Simulation summary

According to r2SCAN+U, BaCoOsO6 [#149] has a conduction-band effective mass of 5.00 mₑ.

According to r2SCAN+rVV10, In2S3 [#36] has a conduction-band effective mass of 0.19 mₑ.

According to r2SCAN+rVV10, C19H17NO3 [P-1] has a conduction-band effective mass of 39.00 mₑ.

At the r2SCAN+rVV10 level, NaNb2PS10 [#15] shows a conduction-band effective mass of 11.00 mₑ.

At the r2SCAN+rVV10 level, RbCdRhBr6 [#149] shows a conduction-band effective mass of 5.70 mₑ.

At the DFT (r2SCAN) level, Sm4N2S3 [#12] shows a conduction-band effective mass of 1.10 mₑ.

At the r2SCAN+U level, MnSbO2(PO4) [#60] shows a conduction-band effective mass of 0.50 mₑ.

According to r2SCAN+rVV10, NaLaIn2Br6 [#146] has a conduction-band effective mass of 32.00 mₑ.

According to r2SCAN+U, Ba3MnGe2O8 [P-3m1] has a conduction-band effective mass of 0.40 mₑ.

According to DFT (r2SCAN), CuInGeS4 [#82] has a conduction-band effective mass of 0.25 mₑ.

At the DFT (r2SCAN) level, NaBiB2O5 [#5] shows a conduction-band effective mass of 0.96 mₑ.

According to DFT (r2SCAN), K3HSe2O8 [#15] has a conduction-band effective mass of 0.62 mₑ.